We ran PW91 on PtAg3 [Pm-3m] (+0.75% biaxial strain in the (001) plane) and found that its electronic density of states near the Fermi level (within about 0.2 eV) is 0.280 states/eV per atom, its average Fermi velocity is 8.634 10⁵ m/s, its strain energy per atom is 0.288 meV atom⁻¹ and its average in-plane normal stress (+ tensile, − compressive) is 0.493 GPa. When NbZrPb2O6 [P4/mmm] is calculated with DFT-PBEsol, the electronic density of states near the Fermi level (within about 0.2 eV) is 0.435 states/eV per atom. We ran rev-vdW-DF2 on Ag3Ta [Pm-3m] and found that its electronic density of states near the Fermi level (within about 0.2 eV) is 1.891 states/eV per atom. When VAlO3 [R-3] is calculated with DFT (r2SCAN), the electronic density of states near the Fermi level (within about 0.2 eV) is 0.182 states/eV per atom, the spin polarisation near the Fermi level is 100 % and the maximum site-projected spin moment is 1.843 Bohr magnetons. We ran rev-vdW-DF2 on HfWSe4 [P3m1] and found that its electronic density of states near the Fermi level (within about 0.2 eV) is 0.303 states/eV per atom. We ran DFT (r2SCAN) on CrTiN2 [P3m1] and found that its electronic density of states near the Fermi level (within about 0.2 eV) is 0.554 states/eV per atom, its average Fermi velocity is 3.568 10⁵ m/s, its spin polarisation near the Fermi level is 3.99 % and its maximum site-projected spin moment is 2.686 Bohr magnetons. We ran DFT-PBEsol on NiPd2PtSi4 [Pm] (+1% uniaxial strain along [010]) and found that its electronic density of states near the Fermi level (within about 0.2 eV) is 0.260 states/eV per atom, its strain energy per atom is 0.446 meV atom⁻¹ and its uniaxial tensile stress (negative in compression) is 0.974 GPa. We ran DFT-PBE on A15 Mo3Ge and found that its electronic density of states near the Fermi level (within about 0.2 eV) is 0.466 states/eV per atom, its G_VRH is 118.6 GPa, its Hill Young's modulus EH is 304.9 GPa, its single-crystal elastic constant C11 is 431.1 GPa, its single-crystal elastic constant C12 is 139.6 GPa and its single-crystal elastic constant C44 is 103.3 GPa. We ran optB88-vdW on TaRuBa2O6 [Fm-3m] and found that its electronic density of states near the Fermi level (within about 0.2 eV) is 0.372 states/eV per atom, its spin polarisation near the Fermi level is -79.87 % and its maximum site-projected spin moment is 0.709 Bohr magnetons. When Ti3WSi2Ge2 [Pmm2] is calculated with WC, the electronic density of states near the Fermi level (within about 0.2 eV) is 0.517 states/eV per atom. When half-Heusler BiCuMg [F-43m] is calculated with PBEsol+SOC, the electronic density of states near the Fermi level (within about 0.2 eV) is 0.180 states/eV per atom, the average Fermi velocity is 7.186 10⁵ m/s, the G_VRH is 29.48 GPa, the Hill Young's modulus EH is 76.28 GPa, the single-crystal elastic constant C11 is 95.26 GPa and the single-crystal elastic constant C12 is 44.81 GPa. When NiFe2Si [F-43m] (at 10 GPa) is calculated with DFT (LDA), the electronic density of states near the Fermi level (within about 0.2 eV) is 1.133 states/eV per atom, the average Fermi velocity is 2.411 10⁵ m/s, the spin polarisation near the Fermi level is -47.28 % and the maximum site-projected spin moment is 2.221 Bohr magnetons. When Ta3ZrSi4 [Pmm2] (at 12 GPa) is calculated with DFT-PBE, the electronic density of states near the Fermi level (within about 0.2 eV) is 0.400 states/eV per atom. When VO2 (vanadium(IV) oxide) [P42/mnm] (on the lattice of NbO2) is calculated with DFT-PBE, the electronic density of states near the Fermi level (within about 0.2 eV) is 0.647 states/eV per atom, the spin polarisation near the Fermi level is 99.78 % and the maximum site-projected spin moment is 1.098 Bohr magnetons. When B2 TiPt [Pm-3m] is calculated with DFT-PBEsol, the electronic density of states near the Fermi level (within about 0.2 eV) is 1.339 states/eV per atom and the average Fermi velocity is 4.121 10⁵ m/s. When MoN (molybdenum mononitride) [P63/mmc] (at 12 GPa) is calculated with DFT-PBE, the electronic density of states near the Fermi level (within about 0.2 eV) is 0.374 states/eV per atom. When Au3Se2 [P-421m] is calculated with AM05, the electronic density of states near the Fermi level (within about 0.2 eV) is 0.715 states/eV per atom. When B2 AgMg is calculated with DFT (LDA), the electronic density of states near the Fermi level (within about 0.2 eV) is 0.271 states/eV per atom and the average Fermi velocity is 12.84 10⁵ m/s. We ran DFT-PBEsol on a 2D sheet of TiHfS2Se2 (+1% biaxial strain in its plane) (remark: doubtful) and found that its electronic density of states near the Fermi level (within about 0.2 eV) is 0.106 states/eV per atom. We ran DFT (LDA) on CuMgPCl [R3m] and found that its electronic density of states near the Fermi level (within about 0.2 eV) is 0.265 states/eV per atom and its average Fermi velocity is 6.239 10⁵ m/s. When AuSb3 [I4/mmm] is calculated with DFT-PBEsol, the electronic density of states near the Fermi level (within about 0.2 eV) is 0.607 states/eV per atom and the average Fermi velocity is 9.279 10⁵ m/s. We ran DFT-PBE on Mn4Se3Te [Cm] (on the lattice of Zn4Se3Te) and found that its electronic density of states near the Fermi level (within about 0.2 eV) is 0.675 states/eV per atom, its spin polarisation near the Fermi level is -51.30 % and its maximum site-projected spin moment is 4.152 Bohr magnetons. We ran DFT (LDA) on GaIn2Sb3 [P3m1] (+3% biaxial strain in the (0001) plane, other dimensions held) (remark: doubtful) and found that its electronic density of states near the Fermi level (within about 0.2 eV) is 0.044 states/eV per atom. When CrNb2CN2 [Immm] (+3.6% biaxial strain in the (001) plane) is calculated with DFT-PBE, the electronic density of states near the Fermi level (within about 0.2 eV) is 0.582 states/eV per atom, the spin polarisation near the Fermi level is 32.52 % and the maximum site-projected spin moment is 2.776 Bohr magnetons. When YScIr4 [F-43m] is calculated with DFT-PBE, the electronic density of states near the Fermi level (within about 0.2 eV) is 0.620 states/eV per atom. We ran PBE+D3(BJ) on WNbS2Se2 [Cm] and found that its electronic density of states near the Fermi level (within about 0.2 eV) is 0.497 states/eV per atom. We ran DFT (LDA) on ZrMoCl4 [P2/m] and found that its electronic density of states near the Fermi level (within about 0.2 eV) is 0.331 states/eV per atom. When AlSb (aluminium antimonide) [Pmmn] (-0.8% biaxial strain in the (100) plane) is calculated with DFT (r2SCAN), the electronic density of states near the Fermi level (within about 0.2 eV) is 0.503 states/eV per atom, the average Fermi velocity is 7.136 10⁵ m/s, the strain energy per atom is 0.431 meV atom⁻¹ and the average in-plane normal stress (+ tensile, − compressive) is -0.611 GPa. We ran DFT-PBE on CrTiN [P3m1] (on the lattice of TiWN) (remark: doubtful) and found that its electronic density of states near the Fermi level (within about 0.2 eV) is 0.508 states/eV per atom and its average Fermi velocity is 3.094 10⁵ m/s. We ran revPBE on InLi3 [Fm-3m] (+3% uniaxial strain along [110], other dimensions held) and found that its electronic density of states near the Fermi level (within about 0.2 eV) is 0.408 states/eV per atom and its average Fermi velocity is 8.369 10⁵ m/s. We ran DFT-PBEsol on Al5Cu3 [Pm] (-1% uniaxial strain along [100]) and found that its electronic density of states near the Fermi level (within about 0.2 eV) is 0.299 states/eV per atom. When Ta2Se5 [Cmmm] is calculated with DFT (LDA) (remark: doubtful: the average over energy may be far from the value at the Fermi level itself, and can even change the other way), the electronic density of states near the Fermi level (within about 0.2 eV) is 0.607 states/eV per atom.